Simulation summary

According to r2SCAN+rVV10, the band of the bend of CH bonded to two C and Ir (the 6th highest in wavenumber of 8 such; one mode per cell) at the reacting site after the step O-H* + Ir(EtCp)(cod) → O-Ir(cod)* + EtCpH (cod = 1,5-cyclooctadiene) on SiO2(101) (α-cristobalite, 4.9 single silanols/nm²) (slab model with a cell area of 1.6 nm²) (remark: not checked against measurements; the product may have lower forms) has an infrared intensity (per cell, field normal to the surface) of 7.6 km/mol.